Calculated properties

Within transition-state theory on optB88-vdW//r2SCAN+rVV10, the reaction O-H* + SiMe3(NHSiMe3) → O-SiMe3* + SiMe3(NH2) (SiMe3(NHSiMe3) = hexamethyldisilazane) on methylated a-SiO$_2$ slab modeling SiOCH, bearing 2.8 Si-CH$_3$ groups and 1.4 OH groups per nm² (in-plane cell area 1.45 nm², pressure of the gas 10 Pa) (remark: r2SCAN+rVV10 missed its lab check on sticking probabilities; one patch of a glass that a learned potential made; the slab may have a lower form) is found to have an Arrhenius activation energy E$_a$ with the adsorbed state as initial state, T = 250 °C of 0.78 eV, a log10 of the forward rate constant from the adsorbed state (s⁻¹) at 250 °C of 4.1, a lg(k$_{rev}$/s⁻¹), T = 250 °C of 0.7 and a log10 of the reactive sticking coefficient at 250 °C of -3.6.

The reaction Ta(NtBu)(NMe2)3 → C10H26N4Ta* + H* (by C-H scission; Ta(NtBu)(NMe2)3 = (tert-butylimido)tris(dimethylamido)tantalum) at a full inhibitor layer of aniline (bound by aniline → C6H6N* + ½ H2; 1.9 per nm²) on bare Ru(0001) surface (in-plane cell area 1.57 nm², pressure of the gas 10 Pa) was studied in transition-state theory on rev-vdW-DF2//r2SCAN+rVV10 (remark: not checked against measurements; with estimated vibrations), where its Arrhenius activation energy E$_a$ with the adsorbed state as initial state, T = 250 °C equals 0.51 eV, its log10 of the forward rate constant from the adsorbed state (s⁻¹) at 250 °C equals 3.9, its lg(k$_{rev}$/s⁻¹), T = 250 °C equals 6.9 and its log10 of the reactive sticking coefficient at 250 °C equals -7.9.

Within transition-state theory on rev-vdW-DF2//r2SCAN+rVV10, the reaction Ru(EtCp)2 → C14H17Ru* + H* (by C-H scission; Ru(EtCp)2 = bis(ethylcyclopentadienyl)ruthenium) at a full inhibitor layer of pyridine (bound by pyridine → C5H4N* + ½ H2; 4.7 per nm²) on bare Cu(111) surface (in-plane cell area 1.48 nm², pressure of the gas 10 Pa) (remark: not checked against measurements; the inhibitors move aside, over an unknown barrier; with estimated vibrations) is found to have an Arrhenius activation energy E$_a$ with the adsorbed state as initial state, T = 250 °C of 2.51 eV, a log10 of the forward rate constant from the adsorbed state (s⁻¹) at 250 °C of -10.3, a lg(k$_{rev}$/s⁻¹), T = 250 °C of 9.4 and a log10 of the reactive sticking coefficient at 250 °C of -24.5.

The reaction O-H* + Hf(NO3)4 → O-Hf(NO3)3* + HNO3 on amorphous HfO2 with 6.7 OH per nm² (1.19 nm² cell, gas at 10 Pa) was studied in transition-state theory on HSE06-D3(BJ)//r2SCAN+rVV10 (remark: r2SCAN+rVV10 missed its lab check on sticking probabilities; a lower, reacted state exists; one patch of a glass that a learned potential made), where its Arrhenius activation energy E$_a$ with the adsorbed state as initial state, T = 250 °C equals 1.00 eV, its log10 of the forward rate constant from the adsorbed state (s⁻¹) at 250 °C equals 3.4, its lg(k$_{rev}$/s⁻¹), T = 250 °C equals 9.7 and its log10 of the reactive sticking coefficient at 250 °C equals 0.0.